heideite (FeTi2S4), (001) slab, thickness t = 15.8 Å by SevenNet-0 (machine-learned potential) → surface formation energy 0.40 J/m^2
Cu2Sb-type MnAlGe [P4/nmm], (100) surface, 3.8 Å film by PET-OMat-S (machine-learned potential) → surface formation energy 1.29 J/m^2
Ga3PBi2 [Imm2, #44], (100) slab, thickness t = 8.5 Å by PBE (remark: doubtful: it includes the strain energy of another functional's geometry) → surface formation energy 0.33 J/m^2
HfO2 [P42/nmc], (100) surface, 7.1 Å film by vdW-DF-cx → surface formation energy 1.46 J/m^2
Cr2GaC MAX phase [P63/mmc], (10-10) surface, 9.8 Å film by MACE-MPA-0 (machine-learned potential) → surface formation energy 2.42 J/m^2
tetragonal WSi2, (101) slab, thickness t = 12.0 Å by PBE → surface formation energy 2.12 J/m^2
Cu [Fm-3m], (110) surface, 6.3 Å film by PBEsol+D3(BJ) (remark: doubtful: it includes the strain energy of another functional's geometry) → surface formation energy 2.83 J/m^2 [observed: Cu (Fm-3m): mean surface energy = 1.65 J/m² (solid-vapour)]
ordered In0.5Al0.5N [Pmc21, #26], (010) slab, thickness t = 17.3 Å by RPBE (remark: doubtful: it includes the strain energy of another functional's geometry) → surface formation energy 1.33 J/m^2
In3GaTe2Se2 [C2, #5], (100) slab, thickness t = 4.1 Å by PBEsol → surface formation energy 0.23 J/m^2
NaI [Fm-3m, #225], (110) slab, thickness t = 11.3 Å by PBE (remark: doubtful: it includes the strain energy of another functional's geometry) → surface formation energy 0.19 J/m^2
Cu5Zn2 [R-3m, #166], (11-20) slab, thickness t = 3.9 Å by PBEsol (remark: doubtful: it includes the strain energy of another functional's geometry) → surface formation energy 2.11 J/m^2
MgScAlO4 [R3m, #160], (11-20) slab, thickness t = 4.9 Å by PBE → surface formation energy 1.31 J/m^2